Calculated properties

When an ordered monolayer of the amine C10H6F17N (R-NH2 → RNH2*, R = 1H,1H,2H,2H-perfluorodecyl) on bare monoclinic ZrO2(001) (3.73 molecules per nm², 1 per cell) is calculated with optB88-vdW on rev-vdW-DF2 geometries (remark: this kind of calculation missed its lab check; such changes were mostly too negative; the surface may rebuild to a lower form), the ΔWF upon coating (vacuum-level offset, band bending not included) is -1.41 eV. When NbN (No. 225) (compressed along the [110] axis, cell otherwise free to relax) is calculated with r2SCAN (remark: in r2SCAN the structure is unstable, or nearly so, even before it's strained), the d_min(Nb–N) at peak stress (neighbor pairs of the unstrained lattice) is 2.2 Å and the d_max(Nb–N) at peak stress over pairs that are neighbors at zero strain is 2.20 Å. We ran binary-encounter-Bethe (BEB) theory on G0W0 levels//ωB97X-D3(BJ) on gaseous GaMe2(CH2SiMe3) (name: dimethyl(trimethylsilylmethyl)gallium) (remark: not checked against measurements) and found that its electron impact energy at maximum σ_ion is 70 eV. When the aqueous cleavage of the Si-Si bond of SiH3-SiH3 (a cluster model of silicon) by OH⁻ (6 further explicit waters, etchant at 1 mol/L, associative path) is calculated with r2SCAN-D4/SMD//B3LYP-D4 (remark: this method missed its lab check), the G_rel of the product complex (25 °C, reference: infinitely separated reactants) is -73.0 kJ/mol.